Simulation summary

Task: estimate the r2SCAN+rVV10 on rescaled rev-vdW-DF2 geometries result for Ti replacing one Si atom in the outermost atomic layer of the Si-terminated (112) surface of tetragonal WSi2 (remark: the same calculation in rev-vdW-DF2 missed its lab check on pure metals).
Answer: energy to replace one silicon atom with titanium using the elemental solids as reservoirs -0.20 eV and segregation energy relative to the equivalent site 4.4 Å below the surface (negative if this site is favored) -0.77 eV

Q: What does ωB97M-V//ωB97X-D3(BJ) give for gaseous Ti(NEt2)2 (name: bis(diethylamido)titanium) (remark: not checked against measurements; spin-contaminated)?
A: The vertical electron affinity EA_v is 0.22 eV.

Q: What does r2SCAN+rVV10 on rev-vdW-DF2 geometries give for an ordered monolayer of the thiol C12H23F3S (R-SH → RS* + H*, R = 12,12,12-trifluorododecyl, H* on a surface anion) on bare Cu2O(111) (3.23 molecules per nm², 1 per cell) (remark: this kind of calculation missed its lab check; such changes were mostly too negative; a non-stoichiometric surface may be more stable; includes a rearrangement of the surface)?
A: The work function shift ΔΦ on coating (vacuum-level step, excluding band bending) is -0.50 eV.

Q: What does PBEsol give for diffusion of As-site Sb via As vacancies in CuAu-type In0.5Ga0.5As (an ordered alloy, path: the lowest for long-range travel, charge +1) (remark: not checked against measurements)?
A: The E_m is 2.20 eV.